Computed values

Mg$_4$Pt$_5$Al in P4/mmm, Ga$_\text{Al}$, 1/4 substitution
functional: PET-OMat-S (machine-learned potential)
substitution energy: 1.00 eV

KInS in Cmcm, Se$_\text{S}$, 1/12 substitution
functional: PBEsol
substitution energy: 0.20 eV

Ga$_4$As$_3$Bi in C2, S$_\text{As}$ (site 1 of 2), 1/18 substitution
functional: LDA
remark: doubtful: it includes the strain energy of another functional's geometry
substitution energy: -0.15 eV

vysotskite (PdS) in P4$_2$/m, Mo$_\text{Pd}$ (site 3 of 3), 1/16 substitution
functional: HSE06
substitution energy: 1.22 eV

Y$_2$IrRh in Fm$\bar{3}$m, Ag$_\text{Ir}$, 1/8 substitution
functional: optPBE-vdW
remark: doubtful: it includes the strain energy of another functional's geometry
substitution energy: 1.17 eV

HfZr$_4$TiN$_6$ in P3m1, Mo$_\text{Zr}$ (site 1 of 4), 1/16 substitution
functional: HSE06
substitution energy: 3.17 eV

CaHfGeO$_5$ in C2/c, Cl$_\text{O}$ (site 1 of 3), 1/20 substitution
functional: optB88-vdW
remark: doubtful: it includes the strain energy of another functional's geometry
substitution energy: 3.85 eV

W$_3$Ni$_2$N in P4$_1$32, O$_\text{N}$, 1/4 substitution
functional: r²SCAN+rVV10
substitution energy: -0.34 eV

Sc2ZrS3 in P63/mmc, Ti substituting for Zr, 1 in 6
functional: r²SCAN+SOC
remark: doubtful: it includes the strain energy of another functional's geometry
substitution energy: 0.78 eV

Y$_2$Co$_4$GaGe$_3$ in C222, Sn$_\text{Ge}$ (4-fold site), 1/9 substitution
functional: PET-OMAD-S (machine-learned potential)
substitution energy: 0.65 eV

SrMg$_4$Ge$_3$ in P4/mmm, Ca$_\text{Sr}$, 1/4 substitution
functional: HSE06
remark: doubtful: it includes the strain energy of another functional's geometry
substitution energy: 0.36 eV

TaVGe in P$\bar{6}$2m, Ti$_\text{V}$, 1/9 substitution
functional: r2SCAN
substitution energy: -0.10 eV